Formula  Case  Method  Remark  Binding energy per atom relative to isolated adatoms (positive = bound) [eV]  Adatom detachment energy (one atom, final state an isolated adatom) [eV]  Formation energy per metal atom (reference: bulk metal) [eV]  Binding energy per atom relative to free atoms (positive = bound) [eV]
4-atom Al cluster on Ru(0001), with a full layer of H in fcc hollows  lowest form found, unreacted with the surface  PBEsol  the same calculation in r2SCAN+rVV10 missed its lab check; a larger cell may hold a lower, longer shape; rests on an intact structure that is metastable against reacting with the surface  0.51  0.53  0.20  3.61